| Formula | System | Theory | Strain-induced change in total energy [meV per atom] | ⟨σ∥⟩ (tension positive) [GPa] |
|---|---|---|---|---|
| zinc blende InN | -0.8% biaxial strain in the (001) plane | GFN1-xTB (tight binding) | 0.739 | -0.847 |